DFT results

| Formula | Functional | Remark | Reaction enthalpy ΔH at T = 298 K [eV] |
|---|---|---|---|
| the reaction 2 MoOF4(g) + 6 HI(g) → Mo(s) + MoO2F2(g) + 3 I2(g) + 6 HF(g) | ωB97M-V with measured sublimation enthalpies | this method missed its lab check | 0.86 |